Simulation summary

At the r2SCAN+rVV10 level, tricarbonyl(trimethylenemethane)ruthenium adsorbed on a full inhibitor layer of 1-hexyne (bound by BuCCH → C6H9* + ½ H2; 6.1 per nm²), less one molecule per cell, on Cu(111) (clean surface) (simulation cell cross-section 1.48 nm²) shows a shortest distance from the molecule's O to an inhibitor's H of 2.42 Å, a height of the precursor's Ru above the undisturbed layer's top heavy atom of 1.9 Å and a net Bader charge of the adsorbed molecule of -0.01 e.

At the rev-vdW-DF2 level, AlH₃ adsorbed on the Al-terminated Al₃Ti(110) surface shows a zero-point energy change on adsorption of 0.08 eV, a net Bader charge on the adsorbate of -1.10 e, a work function change on adsorption (one adsorbate per 1.4 nm²) of 0.24 eV and a highest harmonic wavenumber of the adsorbate of 1830 cm-1.

At the ωB97M-V/SMD//B3LYP-D4 with 12 explicit outer waters level, [PtCl₂(OH)₂(H₂O)₂] in water (octahedral, S = 0) shows a total intrinsic atomic orbital charge on the outer waters of 0.14 e.

According to r2SCAN + Landauer transport, Co at the (10-13)[1-210] symmetric tilt grain boundary in hcp Ru (substituting for Ru, 2.25 solute atoms per nm²) (remark: this method missed its lab check on pure metals' clean boundaries; the functionals differ widely on the added resistance; what a magnetic solute adds depends strongly on the functional; the functionals differ on the solute's moment; may not be converged) has a specific resistance of one spin channel alone (spin up) of 0.779 fΩ m² and a specific resistance of one spin channel alone (spin down) of 0.654 fΩ m².

At the B3LYP-D4/C-PCM with no outer waters level, the [Co(H₂O)₆]3+ cation in aqueous media (octahedral, S = 0) shows a bond length from Co to water of 1.911 Å.

At the PBE0-D3(BJ)//ωB97X-D3(BJ) level, the gas-phase dissociative ionization e⁻ + HfCl(NMe2)3 → HfCl(NMe2)2 + NMe2⁺ + 2 e⁻ (remark: not checked against measurements; a ground state's spin is unsure; the ion is taken intact, though it has a lower isomer) shows a thermochemical threshold energy at 0 K of 12.73 eV.

According to LC-ωPBE-D3(BJ)/SMD//B3LYP-D4, the breaking of the Zr-O bond in a cluster model of ZrO₂, Zr(OH)₃-OZr(OH)₃, on reaction with HF in the aqueous phase (pathway with the entering group first bound to the metal, at 1 M etchant with 3 more explicit waters) (remark: this method missed its lab check; includes the metal's uptake of water; the metal may hold too few waters; forms with a further bridge, which can be much lower, were left out) has a Gibbs energy of the reactant complex relative to the separated reactants (25 °C) of -67.5 kJ/mol, a Gibbs energy of the first transition state relative to the separated reactants (Zr-F forms, 25 °C) of -51.3 kJ/mol, a Gibbs energy of the intermediate relative to the separated reactants (with the bond whole and a new group other than water on the metal, 25 °C) of -123.4 kJ/mol, a Gibbs energy of the second transition state relative to the separated reactants (Zr-O breaks, 25 °C) of -69.3 kJ/mol and a Gibbs energy of the product complex relative to the separated reactants (25 °C) of -90.5 kJ/mol.

At the optB86b-vdW level, a 5-layer stack of BN in Ab Ca Ab Ba Ac stacking (site letters run upward through the stack, cations lowercase and anions uppercase) (remark: not checked against measurements) shows a spacing between the facing atomic planes of layers 1 and 2 (from the bottom) of 3.255 Å, a spacing between the facing atomic planes of layers 2 and 3 (from the bottom) of 3.248 Å, a spacing between the facing atomic planes of layers 3 and 4 (from the bottom) of 3.263 Å and a spacing between the facing atomic planes of layers 4 and 5 (from the bottom) of 3.255 Å.

At the r2SCAN with HSE06 band edges level, Sb on Si's site in HfSiO4 (I41/amd) (remark: a further charge may be stable; this method missed its lab check) shows a highest stable charge of 1 e and a lowest stable charge of -1 e.

At the PBE0-D3(BJ)/SMD//B3LYP-D4 with 12 explicit outer waters level, the aqueous equilibrium [Zr(H2O)8]⁴⁺ + Cl⁻ ⇌ [ZrCl(H2O)7]³⁺ + H2O (remark: the same calculation in ωB97M-V/SMD missed its lab check; the method's mean absolute error on like measurements is 2.2 log units) shows a log10 of the binding constant at 25 °C of 0.7.

At the ωB97M-V/SMD//B3LYP-D4 level, the aqueous cleavage of the B-O bond of [B(OH)F2-OSiH3]⁻ (a cluster model of borosilicate glass) by water (helped by H3PO4) (3 further explicit waters, etchant at 1 mol/L, dissociative path) (remark: this method missed its lab check) shows an electronic energy of the reactant complex relative to the separated reactants of -56.9 kJ/mol, an electronic energy of the first transition state relative to the separated reactants (B-O breaks and H transfer) of 6.0 kJ/mol, an electronic energy of the intermediate relative to the separated reactants (with the bond broken and nothing in its place) of 4.0 kJ/mol and an electronic energy of the product complex relative to the separated reactants of -48.6 kJ/mol.

At the PBEsol level, (0001) cleavage through a layer of substitutional Be on Co sites in cobalt (Co) (P6₃/mmc) (1 Be per 4 primitive in-plane unit cells (planar density 4.78 × 10¹⁴ cm⁻²), electrically neutral cell, fracture plane between layers initially 1.98 Å apart) shows a largest atomic magnetic moment (at a rigid opening of 0.25 Å) of 1.66 μB, a largest atomic magnetic moment (at a rigid opening of 0.45 Å) of 1.70 μB, a largest atomic magnetic moment (at a rigid opening of 0.55 Å) of 1.72 μB, a largest atomic magnetic moment (at a rigid opening of 0.65 Å) of 1.73 μB, a largest atomic magnetic moment (at a rigid opening of 0.9 Å) of 1.75 μB and a largest atomic magnetic moment (at a rigid opening of 1.4 Å) of 1.77 μB.

According to HSE06 on r2SCAN geometries, an O atom (bonded to 1 Ga and 2 Zn; 2.84 Å from the defect) at interstitial H (charge +1; as a hydroxyl; nearest metals Zn at 2.4 Å, Zn at 2.5 Å, In at 2.6 Å, Ga at 2.6 Å and In at 2.7 Å) in amorphous In-Ga-Zn oxide (In:Ga:Zn = 1:3:2) (remark: such values missed their lab check; a learned potential made the glass) has a quadrupole coupling C_Q of ¹⁷O of 4.17 MHz.

At the r2SCAN+rVV10 level, wz-GaN:Ca,Hf with 12.5% Ca and 12.5% Hf as percentages of all cation sites (fully relaxed, single Ga₃₆Ca₆Hf₆N₄₈ SQS) (remark: this method missed its lab check) shows an optical permittivity perpendicular to c of 5.72 and an optical permittivity along c of 5.89.

According to transition-state theory on r2SCAN+rVV10, the reaction H2(g) + Cl* → H* + HCl(g) (exchange with a surface group; the two bonds swap partners) at a surface Ge atom on Cl-terminated Ge(110) (periodic surface cell, 1.36 nm²) (remark: not checked against measurements; a higher saddle may lie on the way; includes the strain of a crowded layer) has a log10 of the rate of crossing the barrier in s⁻¹ (from the gas at 1 Torr, per free site, 300 °C) of -10.7, a log10 of the rate of crossing the barrier in s⁻¹ (from the gas at 1 Torr, per free site, 400 °C) of -8.5 and a log10 of the rate of crossing the barrier in s⁻¹ (from the gas at 1 Torr, per free site, 500 °C) of -6.9.

According to r2SCAN-D4/SMD//B3LYP-D4, the solution-phase reaction H₂O + GeH(GeH₃)₂(SiH₃) → GeH₄ + GeH(OH)(GeH₃)(SiH₃) (solvent: water) (1 M undissociated species in pure water, implicit solvent only) (remark: checked against only a few measurements) has a Gibbs energy of reaction at 25 °C of 18.9 kJ/mol.

At the PBEsol level, the step along [011] on the Al-ended (100) surface of RuAl (Pm-3m) (unreconstructed, one layer high, from the vicinal (3 -1 1) surface with terraces 6.3 Å wide, second lowest-energy edge termination in PBEsol at midway chemical potentials, whose least coordinated atom is Al with 4 neighbours, with 1 more Al atom per period than the crystal and its terraces would have, mean over the Ru atoms with 13 neighbours within 3.09 Å) shows an outward displacement from the bulk site (normal to the vicinal surface) of 0.04 Å, a mean change in its bond lengths from the bulk of -0.3 % and a centre of its occupied d states (relative to the Fermi level) of -2.29 eV.

At the PBEsol on r2SCAN geometries level, Nb interstitial in a-Ta₃₆Si₁₄N₅₀ (atom relaxed after insertion at the largest voids, unweighted mean over sites) (remark: the same calculation in r2SCAN missed its lab check; a learned potential made the glass; the glass settled further at some sites; some hops end in hardly any well; single hops understate the barrier to diffusion) shows a barrier of the easiest single hop of 1.51 eV and a solution energy at the easiest hop's saddle (against bulk Nb) of 0.89 eV.

According to r2SCAN on HSE06 geometries, a vanadium-for-silicon substitution in alpha-quartz silica (charge 0, spin 1/2, about C2 symmetry, nucleus: Si with 4 O at 1.61 to 1.62 Å, 3.14 Å from the atom with the most spin, mean of 2 alike) has a net spin on the atom (in its Voronoi cell) of 0.004 electrons.

At the scalar-relativistic Hartree-Fock level, the isolated neutral Li–Nb diatomic system (lowest electronic state obtained, classical binary collision, repulsive part of the potential only, energy in the centre-of-mass frame) (remark: not checked against measurements) shows a momentum-transfer cross section (at 100 eV) of 2.05 Å², a momentum-transfer cross section (at 300 eV) of 1.04 Å², a momentum-transfer cross section (at 1000 eV) of 0.440 Å² and a momentum-transfer cross section (at 3000 eV) of 0.164 Å².

According to r2SCAN, a Ga atom (bonded to 4 O; to 5 O without the defect; 2.48 Å from the defect) at an O vacancy (charge 0; the missing O was bonded to 2 In and 2 Ga; nearest metals Ga at 1.7 Å, In at 1.8 Å, In at 2.4 Å, Ga at 2.5 Å and In at 3.3 Å) in amorphous InGaZnO4 of low density (5.53 g/cm³) (remark: not checked against measurements; a learned potential made the glass; with the core hole its sign may differ) has an initial-state Ga 1s binding-energy shift (relative to its element's mean in the defect-free film) of -0.15 eV and an initial-state Ga 1s binding-energy shift (relative to the same atom without the defect) of -0.19 eV.

At the r2SCAN + defect scattering theory level, interstitial S in Ir (Fm-3m) (remark: spin-orbit coupling would change it) shows a residual resistivity in the dilute limit of 4.99 μΩ cm per at.%.

At the a collision-limit estimate on PBE0-D3(BJ) level, the gas-phase reaction HfCl3(OSiH3) → HfCl2(OSiH3) + Cl (remark: not checked against measurements) shows a log10 of an upper bound on the high-pressure rate constant in s⁻¹ (200 °C) of -37.7, a log10 of an upper bound on the high-pressure rate constant in s⁻¹ (300 °C) of -28.0 and a log10 of an upper bound on the high-pressure rate constant in s⁻¹ (400 °C) of -21.1.

According to r2SCAN+rVV10, polar orthorhombic ZrO₂ (space group Pca2_1) with 3.12% of the cations replaced by Sr and 6.25% by Ta (zero stress, single Zr₂₉Ta₂SrO₆₄ SQS, single domain, axis 1 ∥ long axis, axis 3 ∥ P (fluorite reference)) (remark: not checked against measurements) has an elastic constant C11 of 359 GPa, an elastic constant C22 of 375 GPa, an elastic constant C33 of 358 GPa, an elastic constant C23 of 123 GPa, an elastic constant C13 of 106 GPa and an elastic constant C12 of 142 GPa.

At the PBEsol level, Cu at the Σ5 (001) twist grain boundary in bcc Mo (one solute atom per 0.99 nm²) (remark: only its sign in r2SCAN was checked against measurements) shows a Rice-Wang change in the work of separation per solute atom (negative if embrittling) (solute left where the cleavage finds it) of -0.55 eV.

At the r2SCAN level, a peroxo species hosting self-trapped holes (charge state +2) in amorphous In-Ga-Zn-O (cation composition 3:2:1) (on atoms within a few Å of an O site at the top of the valence band, originally bonded to Zn at 1.90 Å, Ga at 1.90 Å, Zn at 1.97 Å, In at 2.18 Å) (remark: a learned potential made the glass; not checked against measurements, and a related check on crystals missed; a single hole may be bound too weakly; one site in one model; includes a lasting rearrangement of the glass; the holes would rather be in the valence band) shows a transition level below conduction band (+2/+1) of 1.45 eV and a transition level above valence band (+2/+1) of -0.16 eV.

At the PBEsol level, the band of the bend of SiH bonded to two Ge and Si (2 modes per cell) at the reacting site after the step Si-H* + Hf(NMe2)4 → Si-Hf(NMe2)3* + HNMe2 on H-terminated Si₀.₅Ge₀.₅(100)-(2×1) (one H per dimer atom) (supercell cross-section 1.2 nm²) (remark: one random arrangement of the alloy; the product may have lower forms) shows a harmonic wavenumber (intensity-weighted mean) of 588 cm-1.

At the B2GP-PLYP-D3(BJ)//ωB97X-D3(BJ) level, gaseous Sn(NEtMe)2 (name: bis(ethylmethylamido)tin) (remark: not checked against measurements) shows an adiabatic ionization energy of 6.96 eV, a vertical electron affinity of 0.02 eV, an adiabatic electron affinity of 0.39 eV and an anion vertical detachment energy of 0.65 eV.

According to r2SCAN, the P42/nmc tetragonal modification of HfO₂ (on a (111) polar-phase template at 0% epitaxial strain, each phase in its own minimum-energy orientation) (remark: not checked against measurements) has a calculated band gap of 5.25 eV.

At the r2SCAN with HSE06 band edges level, a tin-for-zirconium substitution (SnZr) in monoclinic zirconium dioxide (chemical potentials referenced to the elemental phases) (remark: not checked against measurements) shows a formation energy with Fermi level in mid gap of 6.19 eV and a most stable charge with Fermi level in mid gap of 0.00 e.

According to r2SCAN, AuSn₂ intermetallic (Pbca) (crystal structure from r²SCAN, cell edges a, b, c in order of increasing length) has a product ρλ of resistivity and mean free path (constant mean free path, along a) of 22.9 ×10⁻¹⁶ Ω m², a product ρλ of resistivity and mean free path (constant mean free path, along b) of 24.1 ×10⁻¹⁶ Ω m², a product ρλ of resistivity and mean free path (constant mean free path, along c) of 34.8 ×10⁻¹⁶ Ω m² and a product ρλ of resistivity and mean free path (constant mean free path, from the conductivity's mean over directions) of 26.3 ×10⁻¹⁶ Ω m².

According to B3LYP-D4/C-PCM, the fifth intermediate in the aqueous cleavage of the Si-N bond of Si(NHSiH3)3-NH2 (a cluster model of silicon nitride) by water (helped by H3PO4) (3 further explicit waters, etchant at 1 mol/L, associative path; at this point: adduct) has a Si-N distance (bond to the leaving group) of 1.996 Å, a Si-O distance (new bond) of 1.666 Å and an angle between the new bond and the bond to the leaving group of 86 degrees.